Simulation summary

When CaFCl (space group P6_3/mmc, hexagonal) (-1% biaxial strain parallel to (11-20)) is calculated with DFT-PBE (remark: without LO-TO splitting), the highest phonon wavenumber at q = 0 (without LO–TO splitting) is 324 cm^-1.
We ran DFT-r2SCAN on a sheet of Hf2TiSe6 (uniaxial Δa/a_0 = +2% at fixed transverse dimensions, with a the shortest lattice vector) and found that its strain energy E_s is 3.410 meV atom⁻¹ and its σ_2D (uniaxial, tensile positive) is 1.438 N/m.
When FeCoPt (space group I4mm, tetragonal) is calculated with revTPSS, the magnetic moment per atom is 1.65 μB per atom.
When GeSiO4 (space group P63) (-1% biaxial strain in the (0001) plane) is calculated with DFT-PBE, the unit cell dimension a is 5.085 Å, the unit-cell parameter c is 8.971 Å, the mass density is 2.723 g/cc, the average nearest-neighbor distance is 1.644 Å, the shortest center-to-vertex distance in the O coordination polyhedron is 1.614 Å and the maximum distance from O to its first-shell neighbors is 1.749 Å.